Calculated properties

gas-phase reaction ReF6 → ReF5 + F by a collision-limit estimate on r2SCAN-D4//PBE0-D3(BJ) (remark: not checked against measurements; spin-orbit coupling is treated only roughly) -> log10 of an upper bound on the high-pressure rate constant in s⁻¹ (200 °C) -29.5, log10 of an upper bound on the high-pressure rate constant in s⁻¹ (300 °C) -21.3, log10 of an upper bound on the high-pressure rate constant in s⁻¹ (400 °C) -15.5
the gas-phase reaction BCl(OiPr)2 → B(OiPr)2 + Cl by a collision-limit estimate on CCSD(T)//PBE0-D3(BJ) (remark: not checked against measurements) -> log10 of an upper bound on the high-pressure rate constant in s⁻¹ (200 °C) -38.9, log10 of an upper bound on the high-pressure rate constant in s⁻¹ (300 °C) -29.1, log10 of an upper bound on the high-pressure rate constant in s⁻¹ (400 °C) -22.2
gas-phase reaction YF2 → YF + F by a collision-limit estimate on r2SCAN-D4//PBE0-D3(BJ) (remark: not checked against measurements) -> log10 of an upper bound on the high-pressure rate constant in s⁻¹ (200 °C) -54.9, log10 of an upper bound on the high-pressure rate constant in s⁻¹ (300 °C) -42.7, log10 of an upper bound on the high-pressure rate constant in s⁻¹ (400 °C) -34.1
gas-phase reaction Ta(iBu)Cl4 → TaCl4 + iBu by a collision-limit estimate on CCSD(T)//PBE0-D3(BJ) (remark: not checked against measurements) -> log10 of an upper bound on the high-pressure rate constant in s⁻¹ (200 °C) -4.3, log10 of an upper bound on the high-pressure rate constant in s⁻¹ (300 °C) 0.0, log10 of an upper bound on the high-pressure rate constant in s⁻¹ (400 °C) 2.9
the gas-phase reaction Ga(allyl) → Ga + allyl by a collision-limit estimate on PBE0-D3(BJ) (remark: not checked against measurements) -> log10 of an upper bound on the high-pressure rate constant in s⁻¹ (200 °C) -7.9, log10 of an upper bound on the high-pressure rate constant in s⁻¹ (300 °C) -3.7, log10 of an upper bound on the high-pressure rate constant in s⁻¹ (400 °C) -0.8
gas-phase reaction MnCp(CO)2(CNMe) → MnCp(CO)(CNMe) + CO, CNMe: methyl isocyanide by a collision-limit estimate on r2SCAN-D4//PBE0-D3(BJ) (remark: not checked against measurements) -> log10 of an upper bound on the high-pressure rate constant in s⁻¹ (200 °C) -5.7, log10 of an upper bound on the high-pressure rate constant in s⁻¹ (300 °C) -1.2, log10 of an upper bound on the high-pressure rate constant in s⁻¹ (400 °C) 1.9
gas-phase reaction ScCl3 → ScCl2 + Cl by a collision-limit estimate on PBE0-D3(BJ) (remark: not checked against measurements) -> log10 of an upper bound on the high-pressure rate constant in s⁻¹ (200 °C) -37.3, log10 of an upper bound on the high-pressure rate constant in s⁻¹ (300 °C) -27.8, log10 of an upper bound on the high-pressure rate constant in s⁻¹ (400 °C) -21.2
the gas-phase reaction ZnCl2 → ZnCl + Cl by a collision-limit estimate on ωB97M-V//PBE0-D3(BJ) (remark: not checked against measurements) -> log10 of an upper bound on the high-pressure rate constant in s⁻¹ (200 °C) -30.5, log10 of an upper bound on the high-pressure rate constant in s⁻¹ (300 °C) -22.2, log10 of an upper bound on the high-pressure rate constant in s⁻¹ (400 °C) -16.4
gas-phase reaction MgCp(iBu) → MgCp + iBu by a collision-limit estimate on ωB97M(2)//PBE0-D3(BJ) (remark: not checked against measurements) -> log10 of an upper bound on the high-pressure rate constant in s⁻¹ (200 °C) -8.8, log10 of an upper bound on the high-pressure rate constant in s⁻¹ (300 °C) -3.9, log10 of an upper bound on the high-pressure rate constant in s⁻¹ (400 °C) -0.5
gas-phase reaction Al(iPrCp)3 → Al(iPrCp)2 + iPrCp by a collision-limit estimate on ωB97M-V//PBE0-D3(BJ) (remark: not checked against measurements) -> log10 of an upper bound on the high-pressure rate constant in s⁻¹ (200 °C) -8.8, log10 of an upper bound on the high-pressure rate constant in s⁻¹ (300 °C) -3.5, log10 of an upper bound on the high-pressure rate constant in s⁻¹ (400 °C) 0.3
gas-phase reaction La(dmp)3 → La(dmp)2 + dmp, dmp: 3-dimethylaminopropyl by a collision-limit estimate on PBE0-D3(BJ) (remark: not checked against measurements; the functionals disagree widely) -> log10 of an upper bound on the high-pressure rate constant in s⁻¹ (200 °C) -11.5, log10 of an upper bound on the high-pressure rate constant in s⁻¹ (300 °C) -5.7, log10 of an upper bound on the high-pressure rate constant in s⁻¹ (400 °C) -1.6
gas-phase reaction AlH2Me → AlH2 + Me by a collision-limit estimate on ωB97M-V//PBE0-D3(BJ) (remark: not checked against measurements) -> log10 of an upper bound on the high-pressure rate constant in s⁻¹ (200 °C) -21.3, log10 of an upper bound on the high-pressure rate constant in s⁻¹ (300 °C) -14.5, log10 of an upper bound on the high-pressure rate constant in s⁻¹ (400 °C) -9.7
gas-phase reaction SnCl4(PMe3) → SnCl4 + PMe3 by a collision-limit estimate on r2SCAN-D4//PBE0-D3(BJ) (remark: not checked against measurements) -> log10 of an upper bound on the high-pressure rate constant in s⁻¹ (200 °C) 8.0, log10 of an upper bound on the high-pressure rate constant in s⁻¹ (300 °C) 9.8, log10 of an upper bound on the high-pressure rate constant in s⁻¹ (400 °C) 11.0
gas-phase reaction MoBr4 → MoBr3 + Br by a collision-limit estimate on ωB97M(2)//PBE0-D3(BJ) (remark: not checked against measurements) -> log10 of an upper bound on the high-pressure rate constant in s⁻¹ (200 °C) -13.9, log10 of an upper bound on the high-pressure rate constant in s⁻¹ (300 °C) -8.4, log10 of an upper bound on the high-pressure rate constant in s⁻¹ (400 °C) -4.6
gas-phase reaction [WOF4]2 → 2 WOF4 by a collision-limit estimate on r2SCAN-D4//PBE0-D3(BJ) (remark: not checked against measurements; at the collision or kT/h limit) -> log10 of an upper bound on the high-pressure rate constant in s⁻¹ (300 °C) 13.1, log10 of an upper bound on the high-pressure rate constant in s⁻¹ (400 °C) 13.1
gas-phase reaction BiMe2Br → BiMe2 + Br by a collision-limit estimate on r2SCAN-D4//PBE0-D3(BJ) (remark: not checked against measurements) -> log10 of an upper bound on the high-pressure rate constant in s⁻¹ (200 °C) -14.8, log10 of an upper bound on the high-pressure rate constant in s⁻¹ (300 °C) -9.5, log10 of an upper bound on the high-pressure rate constant in s⁻¹ (400 °C) -5.7
gas-phase reaction RuCpH(CO)2 → RuH(CO)2 + Cp by a collision-limit estimate on PBE0-D3(BJ) (remark: not checked against measurements) -> log10 of an upper bound on the high-pressure rate constant in s⁻¹ (200 °C) -27.9, log10 of an upper bound on the high-pressure rate constant in s⁻¹ (300 °C) -19.4, log10 of an upper bound on the high-pressure rate constant in s⁻¹ (400 °C) -13.4
gas-phase reaction Ti(NMe2)3(OMe) → Ti(NMe2)3 + OMe by a collision-limit estimate on ωB97M(2)//PBE0-D3(BJ) (remark: not checked against measurements) -> log10 of an upper bound on the high-pressure rate constant in s⁻¹ (200 °C) -31.2, log10 of an upper bound on the high-pressure rate constant in s⁻¹ (300 °C) -22.6, log10 of an upper bound on the high-pressure rate constant in s⁻¹ (400 °C) -16.5
gas-phase reaction TiCp2(OH)2 → TiCp2(OH) + OH by a collision-limit estimate on CCSD(T)//PBE0-D3(BJ) (remark: not checked against measurements) -> log10 of an upper bound on the high-pressure rate constant in s⁻¹ (200 °C) -18.3, log10 of an upper bound on the high-pressure rate constant in s⁻¹ (300 °C) -11.8, log10 of an upper bound on the high-pressure rate constant in s⁻¹ (400 °C) -7.3
gas-phase reaction SnCl2(OH2) → SnCl2 + H2O by a collision-limit estimate on PBE0-D3(BJ) (remark: not checked against measurements) -> log10 of an upper bound on the high-pressure rate constant in s⁻¹ (200 °C) 9.9, log10 of an upper bound on the high-pressure rate constant in s⁻¹ (300 °C) 11.1, log10 of an upper bound on the high-pressure rate constant in s⁻¹ (400 °C) 11.9
gas-phase reaction GeHI3 → GeI3 + H by a collision-limit estimate on CCSD(T)//PBE0-D3(BJ) (remark: not checked against measurements) -> log10 of an upper bound on the high-pressure rate constant in s⁻¹ (200 °C) -16.2, log10 of an upper bound on the high-pressure rate constant in s⁻¹ (300 °C) -10.4, log10 of an upper bound on the high-pressure rate constant in s⁻¹ (400 °C) -6.4
gas-phase reaction Cu(hfac)2(OH2) → Cu(hfac)2 + H2O, hfac: hexafluoroacetylacetonato by a collision-limit estimate on PBE0-D3(BJ) (remark: not checked against measurements) -> log10 of an upper bound on the high-pressure rate constant in s⁻¹ (200 °C) 12.3, log10 of an upper bound on the high-pressure rate constant in s⁻¹ (300 °C) 12.9
gas-phase reaction AsH2Me → AsH2 + Me by a collision-limit estimate on PBE0-D3(BJ) (remark: not checked against measurements) -> log10 of an upper bound on the high-pressure rate constant in s⁻¹ (200 °C) -10.9, log10 of an upper bound on the high-pressure rate constant in s⁻¹ (300 °C) -5.9, log10 of an upper bound on the high-pressure rate constant in s⁻¹ (400 °C) -2.4
gas-phase reaction CHF3 → CF3 + H by a collision-limit estimate on r2SCAN-D4//PBE0-D3(BJ) (remark: not checked against measurements) -> log10 of an upper bound on the high-pressure rate constant in s⁻¹ (200 °C) -29.4, log10 of an upper bound on the high-pressure rate constant in s⁻¹ (300 °C) -21.3, log10 of an upper bound on the high-pressure rate constant in s⁻¹ (400 °C) -15.6